DFT results

PBEsol run on Al2 As3 Ga3 N3 Sb1(10-10) surface in P31m, No. 157, film thickness 15.4 Å finished: surface energy = -0.5 J/m²
r2SCAN run on Fe-Co-Pt compound FeCoPt in I4mm, No. 107, (100) face, film thickness 6.7 Å (remark: doubtful: it includes the strain energy of another functional's geometry) finished: surface energy = 2.2 J/m²
r2SCAN run on YRhGa in Pnma, (010) surface, 8.5 Å film finished: surface energy = 1.5 J/m²
LDA run on lead tin sulfide (Pb5SnS6) in P2/m, No. 10, (110) face, film thickness 7.2 Å (remark: doubtful: it includes the strain energy of another functional's geometry) finished: surface energy = 0.6 J/m²
N12 run on Ti4AlSiC2 in P-6m2, (11-20) surface, 7.6 Å film (remark: doubtful: it includes the strain energy of another functional's geometry) finished: surface energy = 2.7 J/m²
SevenNet-l3i5 (machine-learned potential) run on Fe-Pd-Zn compound FePd2Zn in P4/mmm, No. 123, (110) face, film thickness 3.9 Å finished: surface energy = 1.3 J/m²
r2SCAN run on IrO3 in R-3c, (11-20) surface, 12.0 Å film finished: surface energy = 0.9 J/m²
vdW-DF2 run on Mg-W-Ir compound MgW4Ir5 in P4/mmm, No. 123, (110) face, film thickness 3.9 Å (remark: doubtful: it includes the strain energy of another functional's geometry) finished: surface energy = 2.6 J/m²
HSEsol+SOC run on As3 Ga3 In1 P1(11-20) surface in R3m, No. 160, film thickness 4.0 Å (remark: doubtful: it includes the strain energy of another functional's geometry) finished: surface energy = 0.6 J/m²
r2SCAN run on IrCo2 in P-6m2, (11-20) surface, 5.2 Å film (remark: not the ground state) finished: surface energy = 2.6 J/m²
HSE06 run on Ta-Mo compound Ta6Mo in I4/mmm, No. 139, (101) face, film thickness 9.6 Å (remark: doubtful: it includes the strain energy of another functional's geometry) finished: surface energy = 2.9 J/m²
r2SCAN run on Eu2 O2 S1(10-11) surface in P-3m1, No. 164, film thickness 11.9 Å finished: surface energy = 1.4 J/m²
HISS run on Sr2PdAg in Fm-3m, (110) surface, 10.6 Å film (remark: doubtful: it includes the strain energy of another functional's geometry) finished: surface energy = 0.5 J/m²
HISS run on RbK2NbO4 in I-42m, (100) surface, 8.9 Å film (remark: doubtful: it includes the strain energy of another functional's geometry) finished: surface energy = 0.5 J/m²
PBEsol run on lithium chromium selenide (LiCrSe2) in R-3m, No. 166, (11-20) face, film thickness 11.0 Å finished: surface energy = 0.9 J/m²
SevenNet-0 (machine-learned potential) run on strontium nickel silicide (SrNiSi) in P2_13, No. 198, (001) face, film thickness 9.4 Å finished: surface energy = 0.9 J/m²
PBEsol run on ZrGa2Al3 in C2/c, (001) surface, 3.9 Å film finished: surface energy = 1.2 J/m²
r2SCAN+SOC run on Ti-Rh-Cu-Sn compound TiRhCuSn in F-43m, No. 216, (110) face, film thickness 4.4 Å (remark: doubtful: it includes the strain energy of another functional's geometry) finished: surface energy = 1.5 J/m²
r2SCAN run on Al(001) surface, film thickness 8.0 Å finished: surface energy = 1.1 J/m²; vs experimental value: Al (Fm-3m): mean surface energy 0.98 J/m² (crystal-vapor)
PBEsol run on calcium nickel silicide (CaNi4Si2) in P4_2/mnm, No. 136, (001) face, film thickness 9.0 Å finished: surface energy = 2.1 J/m²
HSE06 run on potassium zinc phosphide (KZnP) in P6_3/mmc, No. 194, (11-20) face, film thickness 4.0 Å finished: surface energy = 0.5 J/m²
PBEsol run on CuCrS2 in R3m, (11-20) surface, 5.2 Å film finished: surface energy = 0.8 J/m²
HSE06 run on hafnium iridium aluminum silicide (Hf3IrAl3Si2) in P-62m, No. 189, (10-10) face, film thickness 5.7 Å (remark: doubtful: it includes the strain energy of another functional's geometry) finished: surface energy = 1.6 J/m²
HSE06 run on C1 N3 Nb2 Ti2(110) surface in P4mm, No. 99, film thickness 8.7 Å (remark: doubtful: it includes the strain energy of another functional's geometry) finished: surface energy = 1.3 J/m²